First-principles data

compound, space group, case, method, specific surface energy [J m-2]
Y2Cu2Ga, Cmmm, "(110) surface, 11.6 Å film", PET-OMat-S (machine-learned potential), 1.18